We ran DFT (r2SCAN) on an In atom (neighbours O at 2.16, 2.19, 2.19 and 2.29 Å; H at 1.72 Å; nearest metal Ga at 2.93 Å; 1.72 Å from the defect) at an O vacancy holding one H (charge -1; as H on metal; the missing O was bonded to 3 In; nearest metals In at 1.6 Å, In at 1.9 Å, In at 2.1 Å, Zn at 3.0 Å and Zn at 3.3 Å) in a-InGaZnO4 (low density, 4.75 g/cc) (remark: not checked against measurements; a learned potential made the glass; it may ionize in a larger cell; metals trap two of the electrons, and in HSE06 such forms are almost never as stable as charge +1; without the cell's charged background, about 0.2 eV higher per unit of positive charge; with the core hole its sign may differ) and found that its In 1s binding energy shift in the initial-state approximation, relative to the In mean in the pristine film is -0.08 eV and its initial-state In 1s core-level binding energy shift relative to the same atom in the defect-free structure is 0.03 eV.